Calculated properties

* OsIBr3 [Cc]: r2SCAN+rVV10 formation energy from the elements -0.11 eV atom⁻¹
* PtCu3Zn [C2/m]: r2SCAN DOS at EF 0.31 per eV per atom
* La2Ru3RhGe4 [P-4m2]: r2SCAN number of electrons in occupied 5d states per La atom 2.0, band center ε_5d − EF of occupied La states -2.75 eV, number of electrons in occupied 4f states per La atom 0.2, band center ε_4f − EF of occupied La states -1.93 eV, number of electrons in occupied 4d states per Ru atom 7.5, band center ε_4d − EF of occupied Ru states -2.31 eV
* Mg2InAl [R-3m]: r2SCAN plasma frequency 8.86 eV, √⟨v_F²⟩ 13.3 ×10⁵ m/s, electrical resistivity times electron MFP 8.78 ×10⁻¹⁶ Ω m², ωp,min 8.10 eV, maximum plasma energy ħω_p 9.22 eV, ρ0λ along the best axis 8.28 ×10⁻¹⁶ Ω m²
* K3PbCe2S6 [C2/m]: HSE06 computed bandgap 0.28 eV
* Y2Pt3Sn5 [Ibam]: r2SCAN number of electrons in occupied 5p states per Sn atom 2.7, band center ε_5p − EF of occupied Sn states -3.92 eV
* lanthanum indium silicide La12InSi6 [Im-3]: r2SCAN N_5d(EF) of La in states/(eV·La atom) 0.58, N_4f(EF) of La in states/(eV·La atom) 0.041, N_5s(EF) of In in states/(eV·In atom) 0.003, N_5p(EF) of In in states/(eV·In atom) 0.13, N_3p(EF) of Si in states/(eV·Si atom) 0.071
* Ce3CuSnS7 [P63]: r2SCAN opposite-spin valence band edge below the VBM 0.95 eV, energy separation between the spin-up and spin-down conduction band minima 0.26 eV
* Mn3Hf3Ge2Si [P-62m]: r2SCAN (ρλ)_max (worst transport axis) 58.1 ×10⁻¹⁶ Ω m², spin polarization of the current 27 %
* C5H11NO5S [P-1]: HSE06 computed bandgap 6.94 eV
* intermetallic MgIr3Ga2 [P4/mmm]: r2SCAN real relative permittivity (n² − k²) at 633 nm 1.7, imaginary part of the relative permittivity at 633 nm 15
* Ti2Sb [P4/nmm]: r2SCAN mean Bader atomic volume of titanium 13.3 Å3, mean Bader atomic volume of antimony 30.7 Å3
* Mg2NbRh5B2 [P4/mbm]: r2SCAN N_4d(EF) of Nb in states/(eV·Nb atom) 1.26, N_4d(EF) of Rh in states/(eV·Rh atom) 0.31, N_2p(EF) of B in states/(eV·B atom) 0.12
* intermetallic YTa2Fe3 [P4/mmm]: r2SCAN ε2 at 3 eV excluding the intraband (Drude) term 21, ε2 at 5 eV excluding the intraband (Drude) term 13
* barium neptunium hafnium oxide Ba2NpHfO6 [C2/m]: r2SCAN energy above hull (E_hull) 14 meV/atom, cohesive energy 6.71 eV atom⁻¹, mass density 8.26 g/cm3, SOC-corrected formation energy -3.529 eV atom⁻¹
* Hf2ZrO [Pnna]: r2SCAN intensity reflection coefficient at 450 nm 49 %, intensity reflection coefficient at 550 nm 50 %, intensity reflection coefficient at 633 nm 50 %, intensity reflection coefficient at 650 nm 50 %
* rubidium sodium neptunium chloride RbNaNpCl6 [P-31c]: r2SCAN+U volume 34.2 Å³ per atom
* rubidium potassium bismuth bromide Rb2KBiBr6 [P21/c]: r2SCAN+rVV10 shifted to the HSE06 gap n∞ 1.87, high-frequency relative permittivity 3.48, n at 589 nm 1.93, Δn (long-wavelength limit) 0.012, optical anisotropy Δn (589 nm) 0.013, reciprocal dispersive power 18
* intermetallic Y2RhPd [Pmc21]: r2SCAN ratio of absorption cross-section to particle volume for a small sphere suspended in water at wavelengths of 400 to 700 nm 17 μm²/μm³, ratio of absorption cross-section to particle volume for a small sphere suspended in water at wavelengths of 700 to 1350 nm 5.5 μm²/μm³
* EuLi2SiS4 [I-42m]: r2SCAN magnitude of e²qQ/h at the S site 17.2 MHz, highest NQR transition frequency for S 8.67 MHz
* H3O13Zr2P3 [C2]: r2SCAN NN H–O separation 0.97 Å, NN P–O separation 1.52 Å, NN Zr–O separation 2.03 Å
* TiPdPt4 [Cmmm]: r2SCAN DOS at EF 0.69 per eV per atom
* intermetallic La3Pt6Ga2 [Im-3m]: r2SCAN N(EF) including spin-orbit coupling 0.61 per eV per atom
* Pd15ZnBi4 [P4/mmm]: r2SCAN N(EF) including spin-orbit coupling 0.43 per eV per atom